DFT results

1. amorphous InGaZnO4 quenched at 270 K/ps, In atom (neighbours O at 2.10, 2.10, 2.13 and 2.14 Å; H at 2.06 Å; nearest metal Zn at 3.05 Å; 2.06 Å from the defect) at interstitial H (charge 0; as H on metal; nearest metals Zn at 1.8 Å, In at 2.1 Å, In at 2.7 Å, Ga at 3.2 Å and In at 3.5 Å): HSE06 on r²SCAN geometries (remark: a learned potential made the glass; the structure isn't a minimum in HSE06; this method's Ga and In couplings were 30 to 70% too small in two measured radicals; the isotropic part lacks core polarization; this form is never the stable one in HSE06) isotropic ¹¹⁵In HFCC -384 MHz, weakest principal hyperfine coupling to the indium-115 nucleus -344 MHz, principal ¹¹⁵In hyperfine coupling constant of intermediate magnitude -402 MHz, principal ¹¹⁵In hyperfine coupling constant of greatest magnitude -406 MHz